Simulation summary

Within HSE06 ΔSCF on r2SCAN geometries, a Ga atom (neighbours O at 1.79, 1.83, 1.83 and 1.89 Å; nearest metal Ga at 3.08 Å; 3.79 Å from the defect) at interstitial H (charge +1; as a hydroxyl; nearest metals Ga at 2.4 Å, Zn at 2.5 Å, In at 2.7 Å, Ga at 2.8 Å and In at 3.1 Å) in a-InGaZnO$_4$ (remark: not checked against measurements; a learned potential made the glass; without the cell's charged background, about 0.2 eV higher per unit of positive charge) is found to have a core-level Ga 2p binding-energy shift (relative to its element's mean in the defect-free film) of 0.27 eV.

In on Ga's site in beta-Ga2O3 [C2/m] (charge 0, on the Ga site with 6 O at 1.94 to 2.07 Å, atom: Ga with 6 O at 1.95 to 2.07 Å, 4.6 Å from the defect) was studied in PBEsol ΔSCF on r2SCAN geometries (remark: such values missed their lab check, which had only other elements), where its core-level Ga 2p binding-energy shift (relative to the same site in the perfect crystal) equals 0.05 eV and its core-level Ga 2p binding-energy shift (relative to the mean over Ga's sites in the perfect crystal) equals -0.02 eV.